First-principles data

NbIr [Cmmm] by r²SCAN → lowest optical phonon at the zone centre (negative if imaginary) 77.03 cm⁻¹
Ce1 Cl6 Cs1 Li2 [R$\bar{3}$] by MACE-MPA-0 (machine-learned potential) → lowest optical phonon at the zone centre (negative if imaginary) 41.39 cm⁻¹
Sc1 Se2 Y1 [R$\bar{3}$m] by GGA-PBEsol → lowest optical phonon at the zone centre (negative if imaginary) 84.17 cm⁻¹, resistivity from phonons at 300 K (in the basal plane) 38.46 μΩ cm, resistivity from phonons at 300 K (along c) 36.61 μΩ cm, electron-phonon coupling constant λ 0.828, electrons' mean free path at 300 K 2.943 nm
Ca3GaN [Pm-3m] by vdW-DF3-opt1 → lowest optical phonon at the zone centre (negative if imaginary) 110.0 cm⁻¹
Br1 S2 Sb2 Sc1 Se2 [C2/m], uniaxially strained by +2% along [010] by r²SCAN+D3(BJ) → lowest optical phonon at the zone centre (negative if imaginary) 45.92 cm⁻¹
Al1 B2 N3 [I$\bar{4}$m2], +0.5% equibiaxial strain in (001) by GGA-PBEsol → lowest optical phonon at the zone centre (negative if imaginary) 331.5 cm⁻¹, mean lattice thermal conductivity at 300 K 180.2 W/(m K), lattice thermal conductivity across the c axis at 300 K 208.0 W/(m K), mean lattice thermal conductivity at 300 K with a single isotope of each element 192.7 W/(m K)
HfSn2S6 [R-3] by r²SCAN+D3(BJ) → lowest optical phonon at the zone centre (negative if imaginary) 33.02 cm⁻¹
NbV3Ni8 [Immm], -0.5% biaxial strain in the (001) plane by GGA-PBEsol → lowest optical phonon at the zone centre (negative if imaginary) -69.08 cm⁻¹
As2 Cu1 Se2 Tl3 [P$\bar{4}$m2] by r²SCAN → lowest optical phonon at the zone centre (negative if imaginary) 23.91 cm⁻¹, mean lattice thermal conductivity at 300 K 3.284 W/(m K), lattice thermal conductivity across the c axis at 300 K 3.571 W/(m K), mean lattice thermal conductivity at 300 K with a single isotope of each element 3.292 W/(m K)
Cd7 Se1 Te6 [R3m] by r²SCAN → lowest optical phonon at the zone centre (negative if imaginary) 16.74 cm⁻¹, mean lattice thermal conductivity at 300 K 4.354 W/(m K), lattice thermal conductivity across the c axis at 300 K 4.374 W/(m K), lattice thermal conductivity along the c axis at 300 K 4.313 W/(m K), mean lattice thermal conductivity at 300 K with a single isotope of each element 4.413 W/(m K)
zirconium monogermanide [Cmcm] by DFT-LDA → lowest optical phonon at the zone centre (negative if imaginary) 103.6 cm⁻¹
Ca1 Sb1 Sn2 [P4/mmm], -1.5% equibiaxial strain in (001) by GGA-PBEsol → lowest optical phonon at the zone centre (negative if imaginary) 62.10 cm⁻¹
Cl8 In1 K2 Tl1 [I$\bar{4}$], at a pressure of 3 GPa by r²SCAN → lowest optical phonon at the zone centre (negative if imaginary) 39.67 cm⁻¹, mean electronic relative permittivity 3.030, long-wavelength refractive index (mean over directions) 1.741, birefringence (extraordinary less ordinary index) -0.012
BiAsO4 [I41/a], -1.5% biaxial strain in the (110) plane by r²SCAN+D3(BJ)-ATM → lowest optical phonon at the zone centre (negative if imaginary) 80.33 cm⁻¹, mean electronic relative permittivity 4.958, long-wavelength refractive index (mean over directions) 2.227; vs measured: unstrained BiAsO4 (β, I41/a): refractive index 2.2 (at 589 nm, only one index listed)
P1 Ru2 Si1 [P4/mmm] by PET-MAD-S 1.6 (machine-learned potential) → lowest optical phonon at the zone centre (negative if imaginary) 123.6 cm⁻¹
AuGaSe2 [P1] by rVV10 → lowest optical phonon at the zone centre (negative if imaginary) 53.99 cm⁻¹
ordered Si$_{0.5}$Ge$_{0.3}$Sn$_{0.2}$ [R3m] by PET-OMat-S (machine-learned potential) → lowest optical phonon at the zone centre (negative if imaginary) 38.37 cm⁻¹
HfTiAl6 [P-6m2] by PET-OMat-S (machine-learned potential) → lowest optical phonon at the zone centre (negative if imaginary) 66.58 cm⁻¹
Ir2 Pt1 Zr1 [P4/mmm] by HSE12s → lowest optical phonon at the zone centre (negative if imaginary) 138.0 cm⁻¹
Fe1 Ir1 Ta1 Zn1 [F$\bar{4}$3m] by DFT-LDA → lowest optical phonon at the zone centre (negative if imaginary) 174.4 cm⁻¹
Ag2 Mg1 Se4 Si1 [I$\bar{4}$2m], uniaxially strained by +3% along [001] by GGA-PBEsol → lowest optical phonon at the zone centre (negative if imaginary) 36.32 cm⁻¹
Al1 As1 In3 P3 [Pmm2] by rev-vdW-DF2 → lowest optical phonon at the zone centre (negative if imaginary) 60.22 cm⁻¹
Ba1 Bi1 O6 P1 [P312] by r²SCAN → lowest optical phonon at the zone centre (negative if imaginary) 93.24 cm⁻¹, mean electronic relative permittivity 3.950, long-wavelength refractive index (mean over directions) 1.987, birefringence (extraordinary less ordinary index) -0.344
Al1 As6 In5 [P3m1] by PET-MAD-S 1.6 (machine-learned potential) → lowest optical phonon at the zone centre (negative if imaginary) 29.67 cm⁻¹
Mo1 Ni3 [I4/mmm], in the unit cell of MoPt$_{3}$ by EAM (force field) → lowest optical phonon at the zone centre (negative if imaginary) 93.31 cm⁻¹
211 MAX phase vanadium aluminum carbide, uniaxially strained by -3% along [11$\bar{2}$0] by r²SCAN → lowest optical phonon at the zone centre (negative if imaginary) 111.8 cm⁻¹
AcLuS3 [Cmcm], on the lattice of AcLuSe3 by r²SCAN → lowest optical phonon at the zone centre (negative if imaginary) 44.09 cm⁻¹
Au3 Nb1 [P4/mmm] by PET-OMat-S (machine-learned potential) → lowest optical phonon at the zone centre (negative if imaginary) 54.97 cm⁻¹
Au1 Ca1 Sr2 [P4mm] by SevenNet-0 (machine-learned potential) → lowest optical phonon at the zone centre (negative if imaginary) 34.57 cm⁻¹
As1 Bi4 Ga1 In4 [R3m] by GGA-PBEsol (remark: metallic, and in good metals electrons carry most of the heat; the lattice part leaves out scattering by electrons, so may be too high) → lowest optical phonon at the zone centre (negative if imaginary) 18.71 cm⁻¹, lattice thermal conductivity across the c axis at 300 K 2.365 W/(m K)
Al1 Cu1 Sc2 [P4/mmm] by GGA-PBEsol → lowest optical phonon at the zone centre (negative if imaginary) 129.2 cm⁻¹
magnesium cyanamide [R$\bar{3}$m], +2.25% [11$\bar{2}$0]/[1$\bar{1}$00] shear strain by r²SCAN → lowest optical phonon at the zone centre (negative if imaginary) 255.5 cm⁻¹, mean electronic relative permittivity 3.209, long-wavelength refractive index (mean over directions) 1.791